[transition-state theory on r2SCAN+rVV10] a single Hf adatom on bare ZrN(100) (remark: this method missed its lab check on barriers; the program warned about an electronic state): k_hop per path along the easiest direction (T = 25 °C) = 8.5e-07 s⁻¹, k_hop per path along the easiest direction (T = 100 °C) = 0.0040 s⁻¹, k_hop per path along the easiest direction (T = 250 °C) = 60 s⁻¹, k_hop per path along the easiest direction (T = 400 °C) = 12000 s⁻¹
[transition-state theory on RPBE with r2SCAN+rVV10's prefactor] isolated W adatom on Cu(100) with 25% Mg in the top layer (remark: not checked against measurements; the adatom is metastable, as it's lower once it enters or rearranges the surface; functionals disagree on its spin; the added element's arrangement is assumed): k_hop per path along the easiest direction (T = 25 °C) = 7.3 s⁻¹, k_hop per path along the easiest direction (T = 100 °C) = 1600 s⁻¹, k_hop per path along the easiest direction (T = 250 °C) = 720000 s⁻¹, k_hop per path along the easiest direction (T = 400 °C) = 2.2e+07 s⁻¹
[transition-state theory on rev-vdW-DF2 with r2SCAN+rVV10's prefactor] single Ga adatom on 4H-SiC(0001), with one H on each top Si atom (remark: the same calculation in r2SCAN+rVV10 missed its lab check on barriers; only a scale, as the barrier is under 3 kT): k_hop per path along the easiest direction (T = 25 °C) = 3.5e+11 s⁻¹, k_hop per path along the easiest direction (T = 100 °C) = 4.4e+11 s⁻¹, k_hop per path along the easiest direction (T = 250 °C) = 5.8e+11 s⁻¹, k_hop per path along the easiest direction (T = 400 °C) = 6.7e+11 s⁻¹
[transition-state theory on RPBE with r2SCAN+rVV10's prefactor] a single W adatom on Ru(0001) with Pt in a quarter of its top layer (remark: not checked against measurements; the added element's arrangement is assumed): k_hop per path along the easiest direction (T = 25 °C) = 3e-09 s⁻¹, k_hop per path along the easiest direction (T = 100 °C) = 4.7e-05 s⁻¹, k_hop per path along the easiest direction (T = 250 °C) = 2.8 s⁻¹, k_hop per path along the easiest direction (T = 400 °C) = 1200 s⁻¹
[transition-state theory on r2SCAN+rVV10] fluorine adatom on gold (100) (remark: this method missed its lab check on barriers): k_hop per path along the easiest direction (T = 25 °C) = 2.5e+10 s⁻¹, k_hop per path along the easiest direction (T = 100 °C) = 7e+10 s⁻¹, k_hop per path along the easiest direction (T = 250 °C) = 2.3e+11 s⁻¹
[transition-state theory on RPBE with r2SCAN+rVV10's prefactor] antimony adatom on platinum (100) (remark: the same calculation in r2SCAN+rVV10 missed its lab check on barriers): k_hop per path along the easiest direction (T = 25 °C) = 9.4e-07 s⁻¹, k_hop per path along the easiest direction (T = 100 °C) = 0.0048 s⁻¹, k_hop per path along the easiest direction (T = 250 °C) = 80 s⁻¹, k_hop per path along the easiest direction (T = 400 °C) = 18000 s⁻¹
[transition-state theory on r2SCAN+rVV10] isolated In adatom on clean anatase TiO2(101) (remark: this method missed its lab check on barriers; the search for paths was incomplete; a saddle lies slightly off the traced path): k_hop per path along the easiest direction (T = 25 °C) = 26000 s⁻¹, k_hop per path along the easiest direction (T = 100 °C) = 970000 s⁻¹, k_hop per path along the easiest direction (T = 250 °C) = 6e+07 s⁻¹, k_hop per path along the easiest direction (T = 400 °C) = 6e+08 s⁻¹
[transition-state theory on PBEsol] a single Sb adatom on monolayer 1T-HfS2 (remark: the same calculation in r2SCAN+rVV10 missed its lab check on barriers; assumes that the spin changes freely along the path; the prefactor is assumed, and may be tenfold off): k_hop per path along the easiest direction (T = 25 °C) = 5.3e+06 s⁻¹, k_hop per path along the easiest direction (T = 100 °C) = 1.1e+08 s⁻¹, k_hop per path along the easiest direction (T = 250 °C) = 3.8e+09 s⁻¹, k_hop per path along the easiest direction (T = 400 °C) = 2.9e+10 s⁻¹
[transition-state theory on RPBE with r2SCAN+rVV10's prefactor] a single Co adatom on Ag(100) (remark: the same calculation in r2SCAN+rVV10 missed its lab check on barriers): k_hop per path along the easiest direction (T = 25 °C) = 170 s⁻¹, k_hop per path along the easiest direction (T = 100 °C) = 20000 s⁻¹, k_hop per path along the easiest direction (T = 250 °C) = 4.7e+06 s⁻¹, k_hop per path along the easiest direction (T = 400 °C) = 9.6e+07 s⁻¹
[transition-state theory on r2SCAN+rVV10] sulfur adatom on rhodium (100) (remark: this method missed its lab check on barriers; the program warned about an electronic state): k_hop per path along the easiest direction (T = 25 °C) = 1.4e-07 s⁻¹, k_hop per path along the easiest direction (T = 100 °C) = 0.0012 s⁻¹, k_hop per path along the easiest direction (T = 250 °C) = 34 s⁻¹, k_hop per path along the easiest direction (T = 400 °C) = 10000 s⁻¹
[transition-state theory on rev-vdW-DF2 with r2SCAN+rVV10's prefactor] a single H adatom on monolayer 1T-ZrS2 (remark: the same calculation in r2SCAN+rVV10 missed its lab check on barriers): k_hop per path along the easiest direction (T = 25 °C) = 100000 s⁻¹, k_hop per path along the easiest direction (T = 100 °C) = 3.9e+06 s⁻¹, k_hop per path along the easiest direction (T = 250 °C) = 2.6e+08 s⁻¹, k_hop per path along the easiest direction (T = 400 °C) = 2.8e+09 s⁻¹
[transition-state theory on RPBE with r2SCAN+rVV10's prefactor] tin adatom on tungsten (100) (remark: the same calculation in r2SCAN+rVV10 missed its lab check on barriers): k_hop per path along the easiest direction (T = 25 °C) = 2.4e-05 s⁻¹, k_hop per path along the easiest direction (T = 100 °C) = 0.072 s⁻¹, k_hop per path along the easiest direction (T = 250 °C) = 650 s⁻¹, k_hop per path along the easiest direction (T = 400 °C) = 100000 s⁻¹
[transition-state theory on RPBE with PBEsol's prefactor] hafnium adatom on palladium (100) (remark: the same calculation in r2SCAN+rVV10 missed its lab check on barriers; the program warned about an electronic state; the slab's magnetism may be an artefact): k_hop per path along the easiest direction (T = 25 °C) = 9.3e-11 s⁻¹, k_hop per path along the easiest direction (T = 100 °C) = 3e-06 s⁻¹, k_hop per path along the easiest direction (T = 250 °C) = 0.40 s⁻¹, k_hop per path along the easiest direction (T = 400 °C) = 280 s⁻¹
[transition-state theory on rev-vdW-DF2] lone rhenium adatom on otherwise adsorbate-free β-Mo2N(001) (remark: the same calculation in r2SCAN+rVV10 missed its lab check on barriers; the adatom is metastable, as it's lower once it enters or rearranges the surface; functionals disagree on its spin): k_hop per path along the easiest direction (T = 25 °C) = 5.9e-08 s⁻¹, k_hop per path along the easiest direction (T = 100 °C) = 0.00043 s⁻¹, k_hop per path along the easiest direction (T = 250 °C) = 11 s⁻¹, k_hop per path along the easiest direction (T = 400 °C) = 3100 s⁻¹
[transition-state theory on rev-vdW-DF2 with r2SCAN+rVV10's prefactor] a single Ni adatom on monolayer MoS2 under 3% of biaxial tension (remark: the same calculation in r2SCAN+rVV10 missed its lab check on barriers): k_hop per path along the easiest direction (T = 25 °C) = 1.2 s⁻¹, k_hop per path along the easiest direction (T = 100 °C) = 400 s⁻¹, k_hop per path along the easiest direction (T = 250 °C) = 310000 s⁻¹, k_hop per path along the easiest direction (T = 400 °C) = 1.2e+07 s⁻¹
[transition-state theory on r2SCAN+rVV10 with PBEsol's prefactor] single Co atom adsorbed on Ti(0001) at a biaxial strain of −3% (remark: not checked against measurements; probably depends on the cell's size; functionals disagree on its spin; the clean slab's structure differs between functionals; only a scale, as the barrier is under 3 kT): k_hop per path along the easiest direction (T = 250 °C) = 3e+11 s⁻¹, k_hop per path along the easiest direction (T = 400 °C) = 4.9e+11 s⁻¹